First-principles data

- hexagonal Pb2Hf2P3Cl3 (space group P-6m2, hexagonal): r²SCAN+SOC ΔH_f -0.7 eV/atom
- trigonal Re2Se3Te (space group P-3m1, trigonal): optB86b-vdW ΔH_f 0.0 eV/atom
- TaRhIrCo (space group Pmmm): vdW-DF (remark: doubtful: it includes the strain energy of another functional's geometry) ΔH_f -0.5 eV/atom
- orthorhombic CdNi2S2O10 (space group Fddd, orthorhombic): PBE+U ΔH_f -1.5 eV/atom
- InGaSb2 (space group P3m1): DFT (PBEsol) ΔH_f -0.1 eV/atom
- trigonal InAlBN3 (space group P3m1, trigonal): DFT (PBEsol) ΔH_f -0.4 eV/atom
- In2GaAs3 (space group Imm2): MS2 (remark: doubtful: it includes the strain energy of another functional's geometry) ΔH_f -0.3 eV/atom
- orthorhombic Ga4PAs3 (space group Pmm2, orthorhombic): r2SCAN meta-GGA ΔH_f -0.5 eV/atom